{"compound": "WMo3TeS4Se3", "space_group": "Pm", "method": "rev-vdW-DF2", "harmonic mean of the directional hole effective masses [mₑ]": 1.002, "energy relative to the composition-weighted average of WMo3S5Se3 and WMo3Te5Se3 in their Pm forms [meV per atom]": 0.661}